DFT results

compound, space group, system, theory, remark, D(E) averaged from about 0.4 eV below to about 0.4 eV above EF [states/eV per atom]
BSb2Zr6, #189, -, GGA-PBEsol, -, 0.490
As4S3SiY8, #166, "antimony at the arsenic position (site 1 of 2), 1 in 8", r²SCAN, -, 0.229
Co3Ru3W2, #187, "vanadium at the tungsten position (site 2 of 2), 1 in 6", r²SCAN+SOC, -, 0.919
ZrMoN2, R-3, "neutral Mo vacancy (site 2 of 2), 48-atom cell", LDA, doubtful: a reported test of magnetic order or of stability may not show what is said of it, 0.336
Pt6VW, #187, "neutral vanadium antisite on the platinum site (site 1 of 2), 24-atom cell", HSE06, -, 0.472
MgOSc2Y, #123, "neutral magnesium antisite on the yttrium site, 30-atom cell", HISS, -, 0.536
Al3Co2Ru, #123, "neutral ruthenium vacancy, 24-atom cell", vdW-DF-cx, -, 0.469
InLa4Zn2, #166, "neutral oxygen interstitial defect, 28-atom cell", vdW-DF2, -, 0.995
AlCTi3, #12, "antimony at the titanium position, 1 in 21", r²SCAN+D3(BJ)+SOC, -, 0.659
Nb5V, #12, "hafnium at the niobium position (site 3 of 3), 1 in 20", HISS, doubtful: it relaxed to a cell whose proportions differ from the given one's by over 8%, 1.002
In2Ti5, #12, "neutral titanium vacancy (site 2 of 3), 28-atom cell", GGA-PBEsol, -, 1.220
AlTi2, #189, -, HSE06, -, 0.439